According to G0W0 with the Bethe-Salpeter equation (from r2SCAN), Mg$_2$AuTaO$_6$ (P2$_1$/m) has a lowest direct excitonic transition energy from G₀W₀ and the Bethe–Salpeter equation of 2.32 eV and a calculated electron–hole binding energy counted in the optical gap E$_{opt}$ of 0.67 eV. According to G0W0 with the Wannier-Mott model (from r2SCAN), YGaN$_2$ (Pmc2$_1$) (remark: with the binding by the Wannier-Mott model) has a lowest direct excitonic transition energy from G₀W₀ and the Bethe–Salpeter equation of 2.39 eV.